r2SCAN ΔSCF predicts that a defect pair of an oxygen vacancy and substitutional sodium on the magnesium site in MgO (charge -1, atom: Na with 5 O at 2.22 to 2.24 Å, part of the defect) (remark: such values missed their lab check, which had only other elements) has a Na 1s BE shift referenced to the sodium-on-magnesium defect with charge -1 of -0.18 eV, an initial-state contribution to the Na 1s core-level shift relative to substitutional Na on the Mg site in charge state -1 of 0.14 eV and a Na 1s XPS shift due to final-state effects (referenced to sodium substituting for magnesium in the -1 charge state) of -0.32 eV.